Formula & Symmetry & Case & Theory & Mean atomic volume [Å3/atom] \\
\hline
LaFe2Ge2 & I4/mmm & -0.8% uniaxial strain along [100] & r2SCAN meta-GGA & 17.1 \\
SnZrS3Se & P3m1, No. 156 & - & optB88-vdW & 24.2 \\
Ba2SrO3 & Immm & -3% uniaxial strain along [010] & SevenNet-0 (machine-learned potential) & 20.3 \\
intermetallic WNiCu2 & P4mm, No. 99 & - & r²SCAN+rVV10 & 12.2 \\
AlBP2 & P-4m2, No. 115 & biaxially strained by -0.5% in the (001) plane & r2SCAN meta-GGA & 15.7 \\
intermetallic InGa2 & R-3m, No. 166 & - & r²SCAN+SOC & 22.9 \\
ScMg2Sb & P4/mmm & - & DFT (PBEsol) & 21.3 \\
PtAuNi2Si2 (platinum gold nickel silicide) & P3m1, No. 156 & - & SCAN & 13.6 \\
intermetallic LaYSn2 & P4/mmm, No. 123 & - & r²SCAN+SOC & 28.8 \\
Cu2TeS & Cmc2_1, No. 36 & - & DFT (PBEsol) & 19.7 \\
HfRuIrAl & F-43m & +2% uniaxial strain along [111] & vdW-DF2 & 16.6 \\
AgAuSn & R-3m & - & PET-MAD-S 1.6 (machine-learned potential) & 21.7 \\